When O on N's site next to a vacancy of N in beta-Si3N4 (P63/m) (charge +1, spin 1/2, on the N site with 3 Si at a mean 1.73 Å and the N site with 3 Si at a mean 1.74 Å, about Cs symmetry, nucleus: Si with 2 N at 1.76 Å, with the most spin) is calculated with DD-PBE0 on HSE06 geometries (remark: this charge is never the stable one), the net spin on the atom (in its Voronoi cell) is 0.231 electrons.
We ran harmonic transition-state theory on rev-vdW-DF2 on the reaction CH3CH* → CH2CH* + H* on Si-terminated Mo3Si(110) (remark: this method missed its lab check on barriers) and found that its log10 of the forward rate constant in s⁻¹ (200 °C) is 8.0, its log10 of the forward rate constant in s⁻¹ (300 °C) is 8.8, its log10 of the forward rate constant in s⁻¹ (400 °C) is 9.4 and its log10 of the backward rate constant in s⁻¹ (300 °C, per site at unit coverages) is 10.6.
We ran rev-vdW-DF2 on NO(ads) on CoAl(110) with Al/Co termination and found that its shortest bond from adsorbate N to surface Co is 1.82 Å and its N-O bond length within the adsorbate is 1.21 Å.
When an isolated pair of neutral I and Lu atoms (lowest electronic state found, head-on collision, by centre-of-mass energy) is calculated with scalar-relativistic CCSD(T) (remark: not checked against measurements), the distance of closest approach (at 1 eV) is 2.072 Å, the distance of closest approach (at 3 eV) is 1.996 Å, the distance of closest approach (at 10 eV) is 1.826 Å, the distance of closest approach (at 30 eV) is 1.587 Å, the distance of closest approach (at 100 eV) is 1.269 Å and the distance of closest approach (at 300 eV) is 0.996 Å.
When CH2C(C)C(CH)CH2* → CH2C(C)C(C)CH2* + H* on Ru(10-15) is calculated with RPBE//rev-vdW-DF2 (remark: not checked against measurements), the reaction energy (each species adsorbed separately) is -0.38 eV.
We ran r2SCAN on r2SCAN+rVV10 geometries on a Cl atom (bonded to Sb, and to Cu of the surface; one of 2 alike) of intact adsorbed SbCl3 on bare (111)-oriented copper surface (areal coverage of 1.14 per square nanometer) (remark: at best metastable, as a reacted form is lower) and found that its Bader charge of Cl (ground state) is -0.54 e, its Bader charge of Cl (with the core hole, counting its charge) is -0.02 e and its adsorbate's gain of Bader electrons with the core hole (which overstates the charge transfer) is 0.72.
When an F atom (bonded to Sn; one of 2 alike) of intact adsorbed SnF4 on hydroxylated α-Al2O3(0001), with 15.3 bridging OH per nm² (coverage 0.73 per nm²) is calculated with r2SCAN ΔSCF on r2SCAN+rVV10 geometries (remark: not checked against measurements; at best metastable, as a reacted form is lower; a bond of the surface opens), the core-level F 1s binding-energy shift (relative to F bonded to Sn in gaseous SnF4) is -4.73 eV, the initial-state part of the F 1s shift (relative to F bonded to Sn in gaseous SnF4) is -3.83 eV and the final-state (screening) part of the F 1s shift (relative to F bonded to Sn in gaseous SnF4) is -0.90 eV.
We ran RPBE//rev-vdW-DF2 on W(CH3)5 on tetragonal WSi2(112) with Si termination (remark: the same calculation in rev-vdW-DF2 missed its lab check) and found that its formation energy (against W(s), CH4(g) and H2(g)) is 7.04 eV.
When the encounter complex for gas-phase conversion of TaCl5 and Al(C2H5)3 into Ta(C2H5)Cl4 and Al(C2H5)2Cl by ligand exchange (in the singlet electronic state) is calculated with PBE0-D3(BJ)//ωB97X-D3(BJ) (remark: not checked against measurements), the enthalpy at 298 K relative to the separated reactants is -42.8 kJ/mol.
When gaseous GeCl3I (name: trichloroiodogermane) is calculated with r2SCAN-D4//ωB97X-D3(BJ) (remark: not checked against measurements), the adiabatic ionization energy is 9.76 eV and the adiabatic electron affinity is 2.42 eV.
We ran LDA on r2SCAN+rVV10 geometries on a (10-10) slab in vacuum with 6 cation layers cleaved from bulk wurtzite ZnO (space group P6_3mc) (2×1 slab, 2 NH replacing as many O per surface per 34 Å² cell) (remark: not checked against measurements; unsure, as the film's gap is nearly or fully closed in r2SCAN+rVV10; sensitive to the arrangement of H) and found that its magnitude of the difference between its faces' vacuum levels is 0.00 eV.
We ran DD-RSH-CAM on Sr(Ga) in GaInO4Zn (R3m) (remark: a lower state may be missing; this method missed its lab check on levels) and found that its emission width at 300 K (electron capture at charge 0) is 0.66 eV.
When the gas-phase electron-impact dissociative ionization SiHI + e⁻ → I⁺ + SiH + 2e⁻ is calculated with B2GP-PLYP-D3(BJ)//ωB97X-D3(BJ) (remark: not checked against measurements), the thermochemical threshold energy at 0 K is 13.25 eV.
We ran r2SCAN ΔSCF on r2SCAN+rVV10 geometries on a C atom (in CO2; bonded to 2 O, and to O of the surface) of reacted CO2 (inserted into a surface Si-O bond) on amorphous SiO2 with 4.1 OH per nm² (coverage 0.69 per nm²) (remark: not checked against measurements; one small patch, and a learned potential made the glass; the surface is metastable, as it has a lower form; other products may be lower) and found that its initial-state part of the C 1s shift (relative to C bonded to 2 O in gaseous CO2) is 1.25 eV.
When solid Ru(C12H13)(C5H5) (C12H13 has SMILES C1=CC(CCc2ccc[cH-]2)=CC1) (molecular crystal, SG P21/c, 4 f.u./primitive cell, hypothetical packing from the Fe analog, disordered structure modeled as ordered) is calculated with r2SCAN-D4//rev-vdW-DF2 (remark: the same calculation in rev-vdW-DF2 missed its lab check on differences between like compounds), the static sublimation energy (no vibrations) is 121.0 kJ/mol, the sublimation enthalpy at 298 K (estimated as the static energy minus 2RT) is 116.0 kJ/mol and the D4 dispersion part of the static sublimation energy is 73.1 kJ/mol.
When Ni6Si2B (P-62m) (r2SCAN structure) is calculated with r2SCAN meta-GGA, the product ρλ of resistivity and mean free path (constant mean free path, along a) is 15.4 ×10⁻¹⁶ Ω m², the product ρλ of resistivity and mean free path (constant mean free path, along c) is 7.54 ×10⁻¹⁶ Ω m² and the product ρλ of resistivity and mean free path (constant mean free path, from the conductivity's mean over directions) is 11.4 ×10⁻¹⁶ Ω m².
When the reaction Ta((CH3)3CN)(N(CH3)2)(NH2)* → Ta((CH3)3CN)(N(CH3)2)* + NH2* on N-terminated ε-TaN(10-11) is calculated with r2SCAN+rVV10//rev-vdW-DF2 (remark: this method puts whole depositions too far uphill), the reaction energy (each species adsorbed separately) is -0.23 eV.
We ran binary-encounter-Bethe (BEB) theory on Hartree-Fock orbitals with an ωB97M-V threshold on gaseous Mo(CO)2(N2) (name: dicarbonyl(dinitrogen)molybdenum) (remark: not checked against measurements; Hartree-Fock's electronic state may differ from DFT's) and found that its electron-impact ionization rate coefficient (Maxwellian electrons, kT = 2 eV) is 1.1e-15 m³/s, its electron-impact ionization rate coefficient (Maxwellian electrons, kT = 3 eV) is 5.7e-15 m³/s, its electron-impact ionization rate coefficient (Maxwellian electrons, kT = 5 eV) is 2.6e-14 m³/s and its electron-impact ionization rate coefficient (Maxwellian electrons, kT = 10 eV) is 1.1e-13 m³/s.
We ran PBE0-D3(BJ)//ωB97X-D3(BJ) on gaseous AsCl2(OtBu) (name: (tert-butoxy)dichloroarsine) (remark: not checked against measurements) and found that its vertical ionization energy is 9.95 eV, its adiabatic electron affinity is 1.46 eV and its anion vertical detachment energy is 3.32 eV.
When a Zn atom (neighbours O at 1.93, 1.93 and 2.08 Å; nearest metal Ga at 2.81 Å; 2.14 Å from the defect) at an O vacancy holding one H (charge 0; as H on metal; the missing O was bonded to 2 Ga and 1 Zn; nearest metals Ga at 1.6 Å, Zn at 2.1 Å, Ga at 2.3 Å, Ga at 3.1 Å and Zn at 3.1 Å) in amorphous In-Ga-Zn oxide (In:Ga:Zn = 1:2:1) is calculated with LAK on r2SCAN geometries (remark: not checked against measurements; a learned potential made the glass; the isotropic part lacks core polarization; this form is never the stable one in HSE06), the isotropic ⁶⁷Zn hyperfine coupling is 216 MHz, the principal ⁶⁷Zn hyperfine value (smallest in size) is 204 MHz, the principal ⁶⁷Zn hyperfine value (middle in size) is 208 MHz and the principal ⁶⁷Zn hyperfine value (largest in size) is 237 MHz.
When TS1 for Si–N bond cleavage in SiF3–N(SiH3)2 (silicon nitride cluster model) by HF2⁻ in water (3 further explicit waters, etchant at 1 mol/L, associative path; at this point: Si-F forms and H transfer) is calculated with ωB97M-V/SMD//B3LYP-D4, the Si-N Wiberg bond order (bond to the leaving group) is 0.81, the intrinsic atomic orbital charge on the central Si is 2.03 e, the intrinsic atomic orbital charge on the leaving N is -1.35 e and the Si-F Wiberg bond order (forming bond) is 0.14.
We ran r2SCAN meta-GGA on a Zn atom (neighbours O at 1.97, 2.08 and 2.09 Å; H at 1.56 Å; nearest metal Ga at 2.97 Å; 1.56 Å from the defect) at interstitial H (charge -1; as H on metal; nearest metals Zn at 1.6 Å, Ga at 2.4 Å, Zn at 2.8 Å, Zn at 2.9 Å and Zn at 3.0 Å) in amorphous In-Ga-Zn oxide (In:Ga:Zn = 1:3:6) (remark: not checked against measurements; a learned potential made the glass; usually not the lowest form at this charge; without the cell's charged background, about 0.2 eV higher per unit of positive charge; with the core hole its sign may differ) and found that its initial-state Zn 1s binding-energy shift (relative to its element's mean in the defect-free film) is 0.23 eV and its initial-state Zn 1s binding-energy shift (relative to the same atom without the defect) is 0.27 eV.
When an interstitial N2 molecule in amorphous In-Ga-Zn oxide (In:Ga:Zn = 5:1:6) (Fermi level at the conduction band minimum, against N2 gas) is calculated with HISS (remark: a learned potential made the glass; not checked against measurements; without dispersion), the standard deviation over sites beside voids of the formation energy (charge 0) is 0.29 eV.
When N hopping between interstitial positions in cubic diamond (C) (path: the lowest for long-range travel, charge 0) is calculated with HSE06 hybrid DFT (remark: the same calculation in r2SCAN missed its lab check), the migration volume (positive if pressure raises the barrier) is 0.0 Å³, the slope of the migration barrier with tensile biaxial strain in the (001) plane (minimum over orientations) is -103 meV/%, the slope of the migration barrier with tensile biaxial strain in the (001) plane (maximum over orientations) is 164 meV/%, the slope of the migration barrier with tensile strain under uniaxial stress along [110] (minimum over orientations) is -188 meV/% and the slope of the migration barrier with tensile strain under uniaxial stress along [110] (maximum over orientations) is 186 meV/%.